Simulation summary

- In2CrMnO6 (space group P1), neutral O vacancy (site 1 of 6), 30-atom cell: PBEsol+DMFT largest long-lived d-shell local moment in the paramagnetic state 4.643 Bohr magnetons, max. instantaneous d moment 4.686 Bohr magnetons
- Fe2AgAl3 (space group P4/mmm), (110) surface, 8.1 Å film: PBEsol+DMFT largest long-lived d-shell local moment in the paramagnetic state 1.503 Bohr magnetons, max. instantaneous d moment 2.092 Bohr magnetons, m*/m_band 2.647
- Mn7CrCo (space group No. 42): PBEsol+DMFT largest long-lived d-shell local moment in the paramagnetic state 0.652 Bohr magnetons, max. instantaneous d moment 2.129 Bohr magnetons, m*/m_band 1.700
- Cu2Ti3CrS8 (space group No. 166), neutral copper on the titanium site, supercell of 28 atoms: PBEsol+DMFT (remark: not the ground state) largest long-lived d-shell local moment in the paramagnetic state 3.035 Bohr magnetons, max. instantaneous d moment 3.283 Bohr magnetons
- V7CrC4O4 (space group No. 8): PBEsol+DMFT largest long-lived d-shell local moment in the paramagnetic state 0.679 Bohr magnetons, max. instantaneous d moment 2.037 Bohr magnetons, m*/m_band 1.429
- CoNi2Sn4 (space group No. 166), manganese-on-nickel substitution, site fraction 1/8: PBEsol+DMFT largest long-lived d-shell local moment in the paramagnetic state 2.724 Bohr magnetons, max. instantaneous d moment 3.051 Bohr magnetons
- Hf2TiCrN4 (100) surface (space group No. 119), 10.9 Å slab: PBEsol+DMFT largest long-lived d-shell local moment in the paramagnetic state 3.917 Bohr magnetons, max. instantaneous d moment 4.048 Bohr magnetons
- HoCoIn5 (space group No. 123), nickel-on-cobalt substitution, site fraction 1/4: PBEsol+DMFT largest long-lived d-shell local moment in the paramagnetic state 0.144 Bohr magnetons, max. instantaneous d moment 1.387 Bohr magnetons